Calculated properties

Compound; Space group; System; Theory; Remark; Result
tetragonal MnNi₃La₂Si₄; P4̄m2; on the lattice of La2Ni3MnGe4; AM05; -; "DOS near EF (about ±0.2 eV) 0.621 states/eV per atom; largest single-site spin moment (m_max) 2.919 Bohr magnetons"
Hf5Mn4Cu; P4/mmm; -; PBEsol; -; "DOS near EF (about ±0.2 eV) 1.067 states/eV per atom; spin polarization near EF -34.27 %; largest single-site spin moment (m_max) 0.869 Bohr magnetons"
ReRuFeAl; F-43m; on the lattice of MnRuFeAl; PBEsol+SOC; -; "DOS near EF (about ±0.2 eV) 0.952 states/eV per atom; largest single-site spin moment (m_max) 1.178 Bohr magnetons; maximum absolute m_orb over all atomic sites 0.056 Bohr magnetons"
Co4Pt5In; P4/mmm; -; LDA; -; "DOS near EF (about ±0.2 eV) 1.168 states/eV per atom; spin polarization near EF -58.20 %; largest single-site spin moment (m_max) 1.775 Bohr magnetons"
PtCu3; P4/nmm; +2.4% biaxial strain in the (001) plane, other dimensions held; TM; -; DOS near EF (about ±0.2 eV) 0.510 states/eV per atom
trigonal In₂AgAuNi; P3m1; -3% uniaxial strain along [11-20]; LAK; -; DOS near EF (about ±0.2 eV) 0.441 states/eV per atom
trigonal NiCo₂Ti₃Si₃; P3m1; -; BEEF-vdW; -; DOS near EF (about ±0.2 eV) 0.684 states/eV per atom
Sc3TiSn2N2; P3m1; +1.6% biaxial strain in the (0001) plane, other dimensions held; HSE06; -; "DOS near EF (about ±0.2 eV) 0.330 states/eV per atom; E(ε) − E(0) 8.049 meV per atom; ⟨σ∥⟩ (tension positive) 4.837 GPa"
trigonal Pt₂VS₆; P3̄m1; -; r2SCAN+D3(BJ); -; "DOS near EF (about ±0.2 eV) 0.266 states/eV per atom; spin polarization near EF 71.39 %; largest single-site spin moment (m_max) 1.381 Bohr magnetons"
tetragonal Sn₄Cu₅; I4/mmm; -; r2SCAN; -; DOS near EF (about ±0.2 eV) 0.363 states/eV per atom
tetragonal In₂Lu₂La₂O; I4/mmm; -; PBEsol; -; "DOS near EF (about ±0.2 eV) 0.635 states/eV per atom; shear modulus (VRH average) 35.75 GPa; Young's modulus (Voigt–Reuss–Hill average) 90.80 GPa; C11 127.0 GPa; C12 50.82 GPa; C13 32.13 GPa"
tetragonal SnAlCo; I4mm; -; MN15-L; -; "DOS near EF (about ±0.2 eV) 0.405 states/eV per atom; average vF 5.526 10⁵ m/s"
tetragonal CdHf; P4/nmm; -; PBEsol; -; "DOS near EF (about ±0.2 eV) 0.610 states/eV per atom; average vF 4.422 10⁵ m/s; shear modulus (VRH average) 40.28 GPa; Young's modulus (Voigt–Reuss–Hill average) 105.7 GPa; C11 182.7 GPa; C12 29.36 GPa"
Ag2CuSiTe4; I-42m; -; r2SCAN-L; -; DOS near EF (about ±0.2 eV) 0.530 states/eV per atom
rhombohedral PbGe₄; R3̄m; on the lattice of SnGe4; r2SCAN+rVV10; -; DOS near EF (about ±0.2 eV) 0.217 states/eV per atom
monoclinic Al₂PtCo; P2₁; -1.5% uniaxial strain along [100]; PBEsol; -; "DOS near EF (about ±0.2 eV) 0.664 states/eV per atom; spin polarization near EF -18.27 %; largest single-site spin moment (m_max) 0.512 Bohr magnetons; E(ε) − E(0) 1.938 meV per atom; σ (uniaxial, tension positive) -3.092 GPa"
orthorhombic Ni₇Co₃; Amm2; +1% uniaxial strain along [100]; rMS-RPBEl; -; "DOS near EF (about ±0.2 eV) 0.892 states/eV per atom; spin polarization near EF -67.02 %; largest single-site spin moment (m_max) 1.871 Bohr magnetons"
D022-MgAl3; I4/mmm; -; MS-B86bl; -; "DOS near EF (about ±0.2 eV) 0.384 states/eV per atom; average vF 12.25 10⁵ m/s"
Ta3W2Si3; Imm2; -; PBEsol; -; DOS near EF (about ±0.2 eV) 0.414 states/eV per atom
rhombohedral In₄BN₄As; R3m; at 1 GPa; LDA; -; DOS near EF (about ±0.2 eV) 0.190 states/eV per atom
PtGe3Ni2Si3; Amm2; at 8 GPa; LDA; doubtful; DOS near EF (about ±0.2 eV) 0.374 states/eV per atom
rhombohedral FeTi₃Te₆; R3̄; -; PBEsol+SOC; -; DOS near EF (about ±0.2 eV) 0.737 states/eV per atom
orthorhombic NiIr₆Co₂; Fmmm; on the lattice of Co2Pt6Ni; r2SCAN; -; "DOS near EF (about ±0.2 eV) 1.141 states/eV per atom; spin polarization near EF -2.25 %; largest single-site spin moment (m_max) 2.014 Bohr magnetons"
rhombohedral Ga₄CuCo₂Ir; R3̄m; -; PBEsol; -; "DOS near EF (about ±0.2 eV) 0.519 states/eV per atom; shear modulus (VRH average) 31.03 GPa; Young's modulus (Voigt–Reuss–Hill average) 88.26 GPa; C11 285.9 GPa; C12 148.7 GPa; C13 127.1 GPa"
rhombohedral Zn₂Cd₃Se₃Te₂; R3m; -; r2SCAN; -; DOS near EF (about ±0.2 eV) 0.218 states/eV per atom
rhombohedral TlAgO₂; R3̄m; +3.6% biaxial strain in the (11-20) plane, other dimensions held; r2SCAN; -; "DOS near EF (about ±0.2 eV) 0.239 states/eV per atom; average vF 2.069 10⁵ m/s; E(ε) − E(0) 31.60 meV per atom; ⟨σ∥⟩ (tension positive) 8.123 GPa"
Ti3NbSi2; Fmm2; -; PBEsol; doubtful: the average over energy may be far from the value at the Fermi level itself, and can even change the other way; DOS near EF (about ±0.2 eV) 0.546 states/eV per atom
orthorhombic MoTiTa₂Si₄; Pmm2; -1% uniaxial strain along [010]; TM; -; DOS near EF (about ±0.2 eV) 0.436 states/eV per atom
cubic RhHfSr₂O₆; Fm3̄m; at 10 GPa; r2SCAN; -; DOS near EF (about ±0.2 eV) 0.483 states/eV per atom
hexagonal Cu₂YMg; P6₃/mmc; -; LDA (VWN); -; DOS near EF (about ±0.2 eV) 0.744 states/eV per atom
TaFeIrNi; Pmmm; -; OFR2; -; "DOS near EF (about ±0.2 eV) 0.482 states/eV per atom; average vF 3.878 10⁵ m/s; spin polarization near EF -54.93 %; largest single-site spin moment (m_max) 1.852 Bohr magnetons"
tetragonal Al₆CrTa; P4/mmm; -; HSE06; -; "DOS near EF (about ±0.2 eV) 0.173 states/eV per atom; spin polarization near EF -14.93 %; largest single-site spin moment (m_max) 2.989 Bohr magnetons"